Simulation summary

compound, space group, case, method, result
SnHgSeTe, Ima2, -, PBE, longest distance from Se to its first shell of neighbours 3.020 Å
MnSe2O6, P2_1/c, -1.5% uniaxial strain along [001], r2SCAN, longest distance from Se to its first shell of neighbours 1.736 Å; mean transverse strain 0.585 %
Sn2SSe3, C2/m, +1% biaxial strain in the (100) plane, PBE+D3(BJ), longest distance from Se to its first shell of neighbours 2.745 Å; strain normal to the (100) plane -1.159 %
BiSb3Se2Te4, Cm, +0.8% biaxial strain in the (001) plane, PBEsol, longest distance from Se to its first shell of neighbours 3.095 Å; strain normal to the (001) plane -0.631 %
SnMo3S4Se4, Pmm2, -0.75% biaxial strain in the (010) plane, PBE+D3(BJ), longest distance from Se to its first shell of neighbours 2.712 Å; strain normal to the (010) plane 0.470 %